DFT results

Compound & Space group & Theory & Remark & Formation energy referenced to the P4mm phases of Pb$_2$TiSnO$_6$ and Pb$_2$HfSnO$_6$ [meV per atom] \\
\hline
Pb$_4$HfTiSn$_2$O$_{12}$ & I4mm, #107 & PBEsol+U & doubtful: it includes the strain energy of another functional's geometry & 0.132 \\